PBE0-D3(BJ)//ωB97X-D3(BJ) gives gaseous Hf(NH2)2 (name: diamidohafnium) (remark: not checked against measurements; more diffuse functions might bind the anion more) a vertical detachment energy of the anion of 0.35 eV. CCSD(T)//ωB97X-D3(BJ) gives gaseous HfF(NH2) (name: amidofluorohafnium) (remark: not checked against measurements) a vertical detachment energy of the anion of 0.50 eV. B2GP-PLYP-D3(BJ)//ωB97X-D3(BJ) gives gaseous AlF3(PMe3) (name: trifluoro(trimethylphosphine)aluminium) (remark: not checked against measurements; the ion is at best metastable) a vertical photodetachment energy of the anion (loosely associated fragments) of 2.44 eV. B2GP-PLYP-D3(BJ)//ωB97X-D3(BJ) gives gaseous Ru(Me-amd) (name: (N,N'-dimethylacetamidinato)ruthenium) (remark: not checked against measurements) a vertical detachment energy of the anion of 0.56 eV. ωB97M-V//ωB97X-D3(BJ) predicts that gaseous TiCl(NH3) (name: amminechlorotitanium) (remark: not checked against measurements; spin-contaminated) has a vertical detachment energy of the anion of 0.67 eV. r²SCAN-D4//ωB97X-D3(BJ) gives gaseous nBu (name: butyl radical) (remark: not checked against measurements; the ion is at best metastable) a vertical detachment energy of the anion of 0.26 eV. r²SCAN-D4//ωB97X-D3(BJ) gives gaseous Mo(NtBu) (name: (tert-butylimido)molybdenum) (remark: not checked against measurements) a vertical detachment energy of the anion of 0.64 eV. ωB97M-V//ωB97X-D3(BJ) predicts that gaseous Htriaz (name: 1,3-diisopropyltriazene) (remark: not checked against measurements; more diffuse functions might bind the anion more; the ion is at best metastable) has a vertical detachment energy of the anion of 0.06 eV.